DFT results

formula & space group & functional & volume-normalized absorption cross section of a small nanosphere in water (400–700 nm) [μm²/μm³] & volume-normalized absorption cross section of a small nanosphere in water (700–1350 nm) [μm²/μm³] \\
\hline
AlCa$_2$Ir$_2$Zn & Ibam & r2SCAN & 17 & 4.8 \\
MnZr$_3$ & P4/mmm & r2SCAN & 16 & 4.0 \\